Task: estimate the PBEsol result for a (11$\bar{2}$0)-oriented surface of MgPbF$_{6}$ [R$\bar{3}$, rhombohedral] (8.0 Å thick layer).
Answer: surface energy per unit area 0.65 J/m^2

Q: What does HSE06 give for the (110) surface of MgAuSb [F-43m] (11.4 Å film) (remark: doubtful: it includes the strain energy of another functional's geometry)?
A: The surface energy per unit area is 0.67 J/m^2.